{"formula": "ordered Ga₀.₂Al₀.₈Sb", "sg": "R3m", "case": "(11-20) face, 8.7 Å thick film", "xc": "LDA", "E_vac − E_VBM [eV]": 4.85}
{"formula": "Cd4ZnS3Se2", "sg": "Imm2", "xc": "PBEsol", "formation energy from the elements [eV per atom]": -0.62}
{"formula": "AlIn₂N₅Y₂", "sg": "C2/m", "xc": "HSEsol", "calculated bandgap energy [eV]": 2.47}
{"formula": "ordered Sn₀.₇₅Ge₀.₂₅O₂", "sg": "Pmmm", "case": "neutral vacant oxygen site (site 4 of 4), vs. pure elements, 24 atoms/cell", "xc": "PW91", "remark": "doubtful: it includes the strain energy of another functional's geometry", "energy of formation [eV]": 3.21}
{"formula": "Ag₂O₂Pd", "sg": "Immm", "xc": "HSE03", "calculated bandgap energy [eV]": 0.90}
{"formula": "willemite-II N₄Si₃", "case": "neutral vacant nitrogen site, N-rich limit, 28-atom supercell", "xc": "PBE", "remark": "doubtful", "energy of formation [eV]": 5.15}
{"formula": "FeMn", "sg": "P4/mmm", "case": "(101) face, 11.9 Å thick film", "xc": "WC", "remark": "doubtful: it includes the strain energy of another functional's geometry", "specific surface energy [J m⁻²]": 2.91}
{"formula": "fluorite-type Al₂Au", "xc": "PBE", "D(E) averaged from about 0.2 eV below to about 0.2 eV above EF [states/eV per atom]": 0.306, "mean Fermi speed [10⁵ m/s]": 10.88}
{"formula": "AlGa₂InSb₄", "sg": "R3m", "case": "(11-20) face, 11.0 Å thick film", "xc": "HSE06", "electron affinity [eV]": 3.88}
{"formula": "ordered W₀.₅Mo₀.₅Si₂", "sg": "Cmmm", "xc": "PBE", "cell length a [angstrom]": 4.562, "lattice parameter b [angstrom]": 7.878, "c [angstrom]": 4.562, "theoretical density [g/cm^3]": 7.943, "average nearest-neighbour interatomic distance [angstrom]": 2.611, "smallest interatomic separation [angstrom]": 2.601}
{"formula": "WTiO4", "sg": "P21/c", "case": "(001) surface, 9.9 Å film", "xc": "PBEsol+U", "remark": "doubtful: it includes the strain energy of another functional's geometry", "specific surface energy [J m⁻²]": 0.97}
{"formula": "ordered GeS₀.₅Se₀.₅", "sg": "P2₁/m", "xc": "r2SCAN", "CBM effective mass [mₑ]": 0.26}
{"formula": "Ru2Ni2Cu", "sg": "C2/m", "case": "(001) surface, 5.4 Å film", "xc": "PBEsol", "calculated bandgap energy [eV]": 0.00}
{"formula": "Li₂O", "sg": "R-3m", "case": "zinc replacing lithium, +1.6% biaxial strain in the (111) plane, 1/16 doping", "xc": "PBEsol", "ΔE_sub [eV]": 3.97}
{"formula": "ordered Cd₀.₅Zn₀.₅O", "sg": "Pmn2₁", "case": "(010) face, 6.1 Å thick film", "xc": "LDA", "remark": "doubtful: it includes the strain energy of another functional's geometry", "specific surface energy [J m⁻²]": 2.31}
{"formula": "BiSb₃SeTe₅", "sg": "Cm", "case": "two-dimensional crystal, 1 ML", "xc": "PET-OMat-S+D3(BJ) (machine-learned potential)", "cleaving energy [J m⁻²]": 0.40}
{"formula": "Al₂Ca₃Ge₂", "sg": "Immm", "xc": "r2SCAN", "D(E) averaged from about 0.4 eV below to about 0.4 eV above EF [states/eV per atom]": 0.263}
{"formula": "GaIn₂N₅Sc₂", "sg": "R3m", "case": "sulfur replacing nitrogen (next to 3 In and 3 Sc), substituted fraction x = 1/20", "xc": "PBE", "remark": "doubtful: it includes the strain energy of another functional's geometry", "ΔE_sub [eV]": 1.44}
{"formula": "2H-WSSe", "sg": "P63mc", "case": "sheet, 2 layers", "xc": "PBE+D3(BJ)", "average nearest-neighbour interatomic distance [angstrom]": 2.454, "separation of the outermost nuclei along the surface normal [angstrom]": 9.511, "avg. interlayer spacing [angstrom]": 6.247}
{"formula": "AlAs₂Ga₂Sb", "sg": "Imm2", "xc": "SevenNet-0 (machine-learned potential)", "formation energy from the elements [eV per atom]": -0.30}
{"formula": "LaTiSi2", "sg": "Pmc21", "case": "Nb substituting for Ti, 25% Nb", "xc": "PBE", "cell length a [angstrom]": 3.732, "lattice parameter b [angstrom]": 6.314, "c [angstrom]": 7.208, "average nearest-neighbor distance at the 6-coordinate dopant site [angstrom]": 2.685, "relative variation of the volume per atom [%]": -0.097}
{"formula": "In3PAsSb", "sg": "Imm2", "case": "(100) surface, 8.9 Å film", "xc": "PBEsol", "E_vac − E_VBM [eV]": 4.64}
{"formula": "α-O₂Pt", "sg": "P-3m1", "case": "two-dimensional crystal, N = 5 layers", "xc": "WC", "E_vac − E_VBM [eV]": 7.13}
{"formula": "ordered Sn₀.₁Ge₀.₁Si₀.₈", "sg": "R3m", "case": "neutral vacant silicon site (site 8 of 8), vs. pure elements, 30 atoms/cell", "xc": "r2SCAN", "remark": "doubtful: it includes the strain energy of another functional's geometry", "energy of formation [eV]": 3.32}